We ran r²SCAN on r²SCAN+rVV10 geometries on a surface W atom (bonded to 10 W, and to Cl and Al of the adsorbate; 0.1 Å above the adsorbate-free surface's top heavy atom) beside intact adsorbed AlMe2Cl on bare W(110) (coverage 0.88 per nm²) (remark: at best metastable, as a reacted form is lower) and found that its ground-state QTAIM charge of W is 0.15 e and its atoms-in-molecules (AIM) charge on W with the core vacancy present and its charge counted is -0.44 e.